At the r2SCAN+rVV10 with HSE06 band edges level, a cubic TiCoSb(110)/cubic CdS(110) stack shows a ΔE_v (TiCoSb relative to CdS) of 1.35 eV and a ΔE_c (TiCoSb relative to CdS) of 0.645 eV.

At the r2SCAN+rVV10 with HSE06 band edges level, a tetragonal BaTiO3(100)/cubic GaAs(100) stack, fit 2 shows a ΔE_v (BaTiO3 relative to GaAs) of -2.69 eV and a ΔE_c (BaTiO3 relative to GaAs) of -0.709 eV.

At the r2SCAN+rVV10 with HSE06 band edges level, an orthorhombic NaAlF4(010)/cubic GaP(100) stack shows a ΔE_v (NaAlF4 relative to GaP) of -5.47 eV and a ΔE_c (NaAlF4 relative to GaP) of 1.61 eV.

At the r2SCAN+rVV10 with HSE06 band edges level, R-3m MgCN2(11-20) on P-1 CaGe2O5(10-1), fit 2 shows a ΔE_v (MgCN2 relative to CaGe2O5) of 1.92 eV and a ΔE_c (MgCN2 relative to CaGe2O5) of 2.27 eV.